[PBEsol] Al in Fm-3m, no. 225, random distribution of Hf on the Al sublattice, 2.9 defects per 100 lattice sites: shortest distance from Hf to the nearest Hf = 2.92 Å, shortest distance from Hf to the nearest Al = 2.82 Å, shortest distance from Al to the nearest Al = 2.79 Å